Calculated properties

PBE gives trigonal ordered W0.5Mo0.5Al5 in #149 an E_f of -0.2 eV/atom.